First-principles data

| Compound | Space group | System | Theory | Remark | Result |
|---|---|---|---|---|---|
| tetragonal Rb<sub>2</sub>I<sub>3</sub>BrF<sub>2</sub> | I4mm, #107 | same cell size and shape as Cs<sub>2</sub>I<sub>3</sub>BrF<sub>2</sub> | DFT-r2SCAN | - | elastic constant C11 7.48 GPa; elastic constant C12 7.62 GPa; elastic constant C13 2.29 GPa; elastic constant C33 45.87 GPa; elastic constant C44 -1.64 GPa |
| rhombohedral Al<sub>4</sub>NPSb<sub>2</sub> | R3m, #160 | - | PET-MAD-S 1.6 (machine-learned potential) | - | elastic constant C11 -668.0 GPa; elastic constant C12 815.0 GPa; elastic constant C13 45.66 GPa; elastic constant C33 164.3 GPa; elastic constant C44 -37.41 GPa |
| MoRuCu | I4mm | - | DFT-r2SCAN | doubtful: the cell is unstable against strain in DFT | elastic constant C11 247.8 GPa; elastic constant C12 279.6 GPa; elastic constant C13 192.4 GPa; elastic constant C33 359.4 GPa; elastic constant C44 123.7 GPa |
| RePt3 | P63/mmc | - | SevenNet-0 (machine-learned potential) | - | elastic constant C11 259.5 GPa; elastic constant C12 288.4 GPa; elastic constant C13 280.5 GPa; elastic constant C33 387.3 GPa; elastic constant C44 40.43 GPa |
| rhombohedral Ga<sub>2</sub>AsPO<sub>6</sub> | R3m, #160 | - | MACE-MPA-0+D3(BJ) (machine-learned potential) | - | elastic constant C11 184.2 GPa; elastic constant C12 106.3 GPa; elastic constant C13 16.67 GPa; elastic constant C33 88.96 GPa; elastic constant C44 -5.46 GPa |
| cubic AgFeIr<sub>2</sub> | Fm-3m, #225 | - | DFT-PBEsol | doubtful: the cell is unstable against strain in DFT | elastic constant C11 232.1 GPa; elastic constant C12 258.4 GPa; elastic constant C44 121.2 GPa |
| hexagonal RbLiWO<sub>4</sub> | P6<sub>3</sub>, #173 | - | PET-OMat-S (machine-learned potential) | doubtful: the cell is unstable against strain in DFT | elastic constant C11 32.15 GPa; elastic constant C12 11.24 GPa; elastic constant C13 10.21 GPa; elastic constant C33 47.84 GPa; elastic constant C44 -16.70 GPa |
| rhombohedral RuAuF<sub>6</sub> | R-3, #148 | - | MACE-MPA-0 (machine-learned potential) | - | elastic constant C11 16.85 GPa; elastic constant C12 15.61 GPa; elastic constant C13 15.43 GPa; elastic constant C33 29.42 GPa; elastic constant C44 -6.36 GPa |
| tetragonal Ti<sub>2</sub>Nb<sub>2</sub>IrCu | P4/mmm, #123 | - | DFT-PBEsol | doubtful: the cell is unstable against strain in DFT | elastic constant C11 187.1 GPa; elastic constant C12 234.9 GPa; elastic constant C13 164.4 GPa; elastic constant C33 206.3 GPa; elastic constant C44 98.09 GPa |
| InCuGa2Te4 | I-42m | - | PET-OMat-S (machine-learned potential) | - | elastic constant C11 42.42 GPa; elastic constant C12 35.41 GPa; elastic constant C13 27.46 GPa; elastic constant C33 25.01 GPa; elastic constant C44 1.70 GPa |
| rhombohedral ordered Mg<sub>0.5</sub>Cd<sub>0.5</sub>CN<sub>2</sub> | R-3m, #166 | same cell size and shape as MgZnC<sub>2</sub>N<sub>4</sub> | PET-OMat-S (machine-learned potential) | - | elastic constant C11 164.1 GPa; elastic constant C12 86.02 GPa; elastic constant C13 134.7 GPa; elastic constant C33 399.9 GPa; elastic constant C44 -25.47 GPa |
| NaBe4As3 | P4/mmm | - | DFT-PBEsol | doubtful: the cell is unstable against strain in DFT | elastic constant C11 150.6 GPa; elastic constant C12 4.01 GPa; elastic constant C13 18.09 GPa; elastic constant C33 76.95 GPa; elastic constant C44 -5.50 GPa |
| rhombohedral Ba<sub>2</sub>RhAu | R3m, #160 | - | PET-OMat-S (machine-learned potential) | - | elastic constant C11 48.12 GPa; elastic constant C12 26.04 GPa; elastic constant C13 0.34 GPa; elastic constant C33 -0.92 GPa; elastic constant C44 -0.72 GPa |
| Ti4TaSi5 | P4/mmm | - | PET-OMat-S (machine-learned potential) | - | elastic constant C11 227.3 GPa; elastic constant C12 75.94 GPa; elastic constant C13 112.2 GPa; elastic constant C33 234.8 GPa; elastic constant C44 51.90 GPa |
| tetragonal PdPtNi<sub>2</sub>Ge<sub>2</sub> | P4mm, #99 | - | SevenNet-0 (machine-learned potential) | - | elastic constant C11 175.9 GPa; elastic constant C12 165.2 GPa; elastic constant C13 148.4 GPa; elastic constant C33 264.2 GPa; elastic constant C44 -9.05 GPa |
| tetragonal In<sub>2</sub>SiO | I-42d, #122 | - | SevenNet-l3i5 (machine-learned potential) | - | elastic constant C11 39.52 GPa; elastic constant C12 45.97 GPa; elastic constant C13 37.00 GPa; elastic constant C33 71.51 GPa; elastic constant C44 13.07 GPa |
| cubic TaW<sub>2</sub>Cu | Fm-3m, #225 | - | PET-MAD-S 1.6 (machine-learned potential) | - | elastic constant C11 194.6 GPa; elastic constant C12 211.8 GPa; elastic constant C44 92.14 GPa |
| trigonal ScSiSe<sub>3</sub> | P-31m, #162 | same cell size and shape as ScSiTe<sub>3</sub> | DFT (LDA) | - | elastic constant C11 64.39 GPa; elastic constant C12 7.60 GPa; elastic constant C13 -4.77 GPa; elastic constant C33 -3.31 GPa; elastic constant C44 3.54 GPa |
| body-centered cubic Ag | - | - | PET-OMat-S (machine-learned potential) | - | elastic constant C11 84.32 GPa; elastic constant C12 90.92 GPa; elastic constant C44 51.01 GPa |
| Ru3Si | Fm-3m | - | MACE-MPA-0 (machine-learned potential) | doubtful: the cell is unstable against strain in DFT | elastic constant C11 241.5 GPa; elastic constant C12 303.1 GPa; elastic constant C44 62.09 GPa |
| cubic Ru<sub>2</sub>CoSi | F-43m, #216 | - | optPBE-vdW | doubtful: the cell is unstable against strain in DFT | elastic constant C11 169.1 GPa; elastic constant C12 241.2 GPa; elastic constant C44 50.49 GPa |
| cubic SrZn<sub>5</sub> | F-43m, #216 | same cell size and shape as SrAg<sub>5</sub> | PET-OMat-S (machine-learned potential) | - | elastic constant C11 7.50 GPa; elastic constant C12 33.27 GPa; elastic constant C44 -24.66 GPa |
| cubic LaPb | Pm-3m, #221 | - | MACE-MPA-0 (machine-learned potential) | doubtful: the cell is unstable against strain in DFT | elastic constant C11 6.29 GPa; elastic constant C12 43.18 GPa; elastic constant C44 -0.38 GPa |
| AuCd4 | I4/m | - | DFT-r2SCAN | doubtful: the cell is unstable against strain in DFT | elastic constant C11 81.49 GPa; elastic constant C12 66.23 GPa; elastic constant C13 66.02 GPa; elastic constant C33 83.99 GPa; elastic constant C44 -12.46 GPa |